Relaxed structures from a DFT study of the gas-phase protolysis Sc(Me-amd)Cp2 + N2H4 → Sc(Me-amd)(NH2NH)Cp + CpH; Me-amd: N,N'-dimethylacetamidinate

They can include metastable forms and fragments. Learned potentials proposed many of the starting structures.

A free molecule (9 C, 17 H, 4 N and 1 Sc atoms, singlet), relaxed in ωB97X-D3(BJ):
31
pbc="F F F"
Sc -0.349 -0.636 -0.659
C 1.666 2.168 -0.772
H 1.357 3.205 -1.001
H 2.466 2.216 -0.008
H 2.12 1.758 -1.687
N 0.562 1.325 -0.385
C -0.182 1.564 0.69
C 0.03 2.735 1.619
H -0.929 3.231 1.832
H 0.431 2.375 2.58
H 0.727 3.474 1.207
N -1.123 0.654 0.917
C -1.94 0.696 2.104
H -2.59 -0.192 2.125
H -2.602 1.582 2.137
H -1.347 0.69 3.039
C -0.392 -2.783 0.572
H -1.342 -3.125 0.986
C 0.562 -1.969 1.235
H 0.467 -1.566 2.244
C 1.638 -1.742 0.347
H 2.523 -1.139 0.551
C 1.354 -2.423 -0.867
H 1.991 -2.442 -1.753
C 0.103 -3.071 -0.724
H -0.403 -3.668 -1.483
N -1.618 -0.658 -2.21
H -2.373 -0.921 -2.828
N -0.376 -0.478 -2.898
H -0.11 -1.255 -3.495
H -0.321 0.395 -3.413

The reactants' complex (14 C, 23 H, 4 N and 1 Sc atoms, singlet), relaxed in ωB97X-D3(BJ):
42
pbc="F F F"
Sc 0.49 -0.054 0.484
C -0.998 1.684 -2.226
H -1.788 2.32 -1.778
H -1.339 1.409 -3.242
H -0.116 2.328 -2.369
N -0.656 0.542 -1.409
C -1.59 -0.388 -1.189
C -2.886 -0.435 -1.964
H -3.498 0.449 -1.72
H -3.471 -1.333 -1.733
H -2.692 -0.408 -3.047
N -1.287 -1.207 -0.213
C -2.112 -2.317 0.19
H -1.588 -2.878 0.979
H -3.087 -2.002 0.607
H -2.313 -3.028 -0.633
C 1.462 -2.2 1.324
H 0.936 -2.718 2.127
C 2.48 -1.221 1.484
H 2.875 -0.855 2.432
C 2.888 -0.804 0.204
H 3.661 -0.071 -0.026
C 2.122 -1.518 -0.758
H 2.209 -1.434 -1.841
C 1.267 -2.398 -0.061
H 0.555 -3.084 -0.515
C 0.804 1.424 2.508
H 1.811 1.746 2.78
C 0.161 0.242 2.954
H 0.593 -0.512 3.611
C -1.13 0.204 2.388
H -1.865 -0.588 2.523
C -1.299 1.37 1.599
H -2.183 1.628 1.016
C -0.114 2.13 1.691
H 0.055 3.103 1.226
N 1.743 1.753 -0.524
H 1.045 2.488 -0.577
H 2.478 2.059 0.104
N 2.322 1.47 -1.795
H 1.706 0.799 -2.241
H 2.347 2.307 -2.369
